First-principles data

Calculations on KNa2YBr3Cl3 (space group P1) with DFT-HSE06 yield a mixing energy relative to KNa2YCl6 and KNa2YBr6 in the R3 structure of 1.774 meV per atom.